We ran r²SCAN on a Zn atom (bonded to 4 O; 2.81 Å from the defect) at interstitial H (charge -1; as a hydroxyl; nearest metals In at 2.5 Å, Zn at 2.6 Å, In at 2.6 Å, Ga at 2.8 Å and Zn at 2.8 Å) in amorphous InGaZnO4 (cooled at 3 K/ps) (remark: such values missed their lab check; a learned potential made the glass; it may ionize in a larger cell; metals trap two of the electrons, and in HSE06 such forms are almost never as stable as charge +1) and found that its ⁶⁷Zn quadrupolar coupling constant C_Q is 16.1 MHz and its EFG tensor asymmetry is 0.77.